Calculated properties

Sn3Sb2Se6 (space group P-31m) by sX-LDA -> calculated band gap 0.00 eV
RuGa2 (space group P4/mmm) by PBEsol -> calculated band gap 0.00 eV [expt.: RuGa2 (Fddd): band gap 0.42 eV]
ordered Na0.8Li0.2I (space group R-3m), +2% biaxial strain in the (11-20) plane by HSE06 -> calculated band gap 4.56 eV
C10H10Cl2CdN6O2 (space group P-1), +2.4% biaxial strain in the (001) plane, other dimensions held by HSE06+D3 -> calculated band gap 3.91 eV
La2Au2AlInGa4 (space group Pmm2) by HSE06 -> calculated band gap 0.00 eV
Pt5Cu7 (space group Cmmm), on the lattice of Ni5Cu7 by HSE06 -> calculated band gap 0.00 eV
Ag5Au2 (space group I4/mmm), +2% biaxial strain in the (100) plane, other dimensions held by HISS -> calculated band gap 0.00 eV
ordered Sc0.5In0.5N (space group R-3m) by r2SCAN -> calculated band gap 2.26 eV
Bi6O8Te (space group R-3) by HSE06 -> calculated band gap 2.59 eV
La2Pt8NiPd (space group P6/mmm) by SCAN+rVV10 -> calculated band gap 0.00 eV
CaSiN2 (space group P4/nmm) by r²SCANh -> calculated band gap 1.66 eV [expt.: CaSiN2 (orthorhombic, Pbca): optical gap 4.16 eV (powder, diffuse reflection spectrum)]
Mg3WN4 (space group C2/m), +0.5% biaxial strain in the (001) plane by HSE06 -> calculated band gap 3.06 eV
Zr2Sn2S5Se3 (space group P3m1) by PBE0-1/3 -> calculated band gap 2.45 eV
In2Ga5As5Sb2 (space group R3m), at 4 GPa by r2SCAN (remark: doubtful: the gap is so narrow that the bands may be crossed or inverted) -> calculated band gap 0.03 eV
C6H6Se6 (space group P21/c), on the lattice of C6H6S6 by r²SCANh -> calculated band gap 2.47 eV
Cd2HgS3 (space group P3m1) by HSE06 -> calculated band gap 1.05 eV
Cs2MgClI3 (space group Immm) by PBEsol -> calculated band gap 3.19 eV
ordered Cr4In0.5Ga0.5 (space group P4/m), +3% shear strain between [110] and [001] by r2SCAN -> calculated band gap 0.00 eV
Hf4CuNi3Ge8 (space group I-42m) by PBEsol -> calculated band gap 0.00 eV
Bi2SbTe3 (space group P-3m1) by HSE06+D3(BJ) -> calculated band gap 0.00 eV
XeBr2 (space group I4/mmm) by r²SCANh -> calculated band gap 3.18 eV
SrPbV2O8 (space group P-3) by HSE06 -> calculated band gap 3.87 eV
ordered TiSe1.5Te0.5 (space group P-6m2), on the lattice of Mo2Se3Te by TASK -> calculated band gap 0.00 eV
Ga2Mg5Bi (space group I4/mmm), +1.6% biaxial strain in the (001) plane, other dimensions held by HSE06 -> calculated band gap 0.00 eV